DFT results

r²SCAN+rVV10 predicts that the (110) face of PtFeTi2Sb2 [I-42d] (thickness t = 4.3 Å) has an E_vac − E_VBM of 4.31 eV.
WC predicts that the (001) face of Y2MgF8 [C2/m] (thickness t = 8.6 Å) has an E_vac − E_VBM of 7.90 eV.
DFT-LDA predicts that the (110) face of PbBrI [Pnma] (thickness t = 10.0 Å) has an E_vac − E_VBM of 6.25 eV.
r²SCAN+D4 gives the (100) surface of Cd2HgS2Te [I-4m2] (8.6 Å film) an E_vac − E_VBM of 5.54 eV.
LDA+U+SOC predicts that a sheet of Mn2NiO8 [P-3] (1 layer) has an E_vac − E_VBM of 8.49 eV.
mBEEF predicts that the (010) face of ordered Ge0.75Si0.25 [Pmm2] (slab thickness 19.5 Å, H-passivated) has an E_vac − E_VBM of 4.70 eV.
r²SCAN gives the (100) face of CeS2 [P4/nmm] (thickness t = 8.0 Å) an E_vac − E_VBM of 6.62 eV.
DFT-LDA predicts that a 2D sheet of LaH2I [R-3m] (2 ML) has an E_vac − E_VBM of 6.05 eV.
HSE03 predicts that the (100) face of CaCs2Cl2I2 [I4/mmm] (thickness t = 13.5 Å) has an E_vac − E_VBM of 5.84 eV.
Experimentally, SnS (Pnma) has an ionisation energy of 4.71 eV (single crystal, 300 K, XPS). HSE predicts that the (001) face of SnS [P4/nmm] (thickness t = 17.2 Å) has an E_vac − E_VBM of 4.50 eV.
r²SCAN predicts that the (010) face of VTiO4 [P21/m] (thickness t = 7.3 Å) has an E_vac − E_VBM of 5.36 eV.
rev-vdW-DF2 predicts that the (100) face of Al2GaIn3N6 [C2] (thickness t = 9.9 Å) has an E_vac − E_VBM of 5.37 eV.
HSE predicts that the (11-20) face of HgBeS2 [R3m] (thickness t = 7.5 Å) has an E_vac − E_VBM of 6.45 eV.
N12-SX predicts that a 2D sheet of Pt3SeS5 [Cm] (2 ML) (remark: doubtful) has an E_vac − E_VBM of 5.84 eV.
sX-LDA predicts that a (100) slab of TlHF2 (film thickness ~9 Å, plane indexed on the ordered lattice, Br replacing the outermost F atoms) has an E_vac − E_VBM of 7.67 eV.
HSEsol gives the (10-10) face of Zn2MgF6 [P-31m] (thickness t = 8.8 Å) an E_vac − E_VBM of 9.37 eV.